{"formula": "Ag2As2S3SeTe2", "sg": "Cm", "xc": "PBE+rVV10L", "near-Fermi-level density of states (DOS, window half-width ≈ 0.4 eV) [states/eV per atom]": 0.315}
{"formula": "SiTa2", "sg": "I4/mcm", "case": "As on the Si site (AsSi), As doping level: 6.25%", "xc": "GGA-PBEsol", "near-Fermi-level density of states (DOS, window half-width ≈ 0.4 eV) [states/eV per atom]": 0.598}
{"formula": "BaPtSi3", "sg": "I4mm", "case": "neutral C interstitial, 25-atom cell", "xc": "r²SCAN", "near-Fermi-level density of states (DOS, window half-width ≈ 0.4 eV) [states/eV per atom]": 0.316}
{"formula": "CN2Nb2V", "sg": "I4/mmm", "case": "neutral vacancy on the N sublattice (v_N), 30 atoms per supercell", "xc": "GGA-PBE", "near-Fermi-level density of states (DOS, window half-width ≈ 0.4 eV) [states/eV per atom]": 0.553}
{"formula": "CN2Nb2Zr", "sg": "C2/m", "case": "Ti on the Zr site (TiZr), 1 out of 5", "xc": "r²SCAN", "near-Fermi-level density of states (DOS, window half-width ≈ 0.4 eV) [states/eV per atom]": 0.375}
{"formula": "Co2NiSi6", "sg": "P-3m1", "case": "Sb on the Si site (SbSi) (next to 1 Co and 3 Ni), 1 out of 24", "xc": "GGA-PBE", "near-Fermi-level density of states (DOS, window half-width ≈ 0.4 eV) [states/eV per atom]": 0.223}
{"formula": "L12 InPt3", "case": "Cd on the In site (CdIn), 1 out of 8", "xc": "LAK", "near-Fermi-level density of states (DOS, window half-width ≈ 0.4 eV) [states/eV per atom]": 0.643}
{"formula": "TaW2", "sg": "Fmmm", "case": "under -1.2% of biaxial strain in the (001) plane ({110} on the underlying cubic axes)", "xc": "GGA-PBE", "near-Fermi-level density of states (DOS, window half-width ≈ 0.4 eV) [states/eV per atom]": 0.492}
{"formula": "SiTiN2", "sg": "R-3m", "case": "Mo substituting for Ti, 1 in 7", "xc": "optB88-vdW", "near-Fermi-level density of states (DOS, window half-width ≈ 0.4 eV) [states/eV per atom]": 0.256}
{"formula": "CHfNTi", "sg": "P4/mmm", "case": "Zr on the Hf site (ZrHf), 25% Zr-doped, at a (001) biaxial strain of +0.5% (ordered structure's axes)", "xc": "GGA-PBEsol", "near-Fermi-level density of states (DOS, window half-width ≈ 0.4 eV) [states/eV per atom]": 0.288}
{"formula": "ZrNiAl", "sg": "P-62m", "case": "Ga substituting for Al, 16.7% Ga", "xc": "vdW-DF-cx", "near-Fermi-level density of states (DOS, window half-width ≈ 0.4 eV) [states/eV per atom]": 0.581}
{"formula": "CCr2Ga MAX phase", "sg": "P63/mmc", "case": "neutral vacancy on the Ga sublattice (VGa), 32 atoms per supercell", "xc": "GGA-PBEsol", "near-Fermi-level density of states (DOS, window half-width ≈ 0.4 eV) [states/eV per atom]": 0.859}
{"formula": "ordered Hf0.2Ti0.8N", "sg": "I4/m", "case": "Zr on the Hf site (ZrHf), Zr doping level: 25%", "xc": "BLYP", "near-Fermi-level density of states (DOS, window half-width ≈ 0.4 eV) [states/eV per atom]": 0.439}
{"formula": "ordered Ta0.5Nb0.5Co3", "sg": "Fm-3m", "case": "neutral antisite Ta on the Co sublattice (TaCo), 32 atoms per supercell", "xc": "DFT-LDA", "near-Fermi-level density of states (DOS, window half-width ≈ 0.4 eV) [states/eV per atom]": 1.008}
{"formula": "Hf2ZrCN2", "sg": "P-3m1", "xc": "rSCAN", "near-Fermi-level density of states (DOS, window half-width ≈ 0.4 eV) [states/eV per atom]": 0.272}
{"formula": "CGe5Si5Sn", "sg": "Pm", "xc": "DFT-LDA", "near-Fermi-level density of states (DOS, window half-width ≈ 0.4 eV) [states/eV per atom]": 0.123}